Computed values

With r2SCAN+rVV10, we obtain for Rh₃Ru₃Na₂P₅ in I4̄m2 a net magnetization of 0.00 μ_B/atom.
Calculations on Li₅O₂Cl in Imm2 with DFT (r2SCAN) yield a net magnetization of 0.00 μ_B/atom.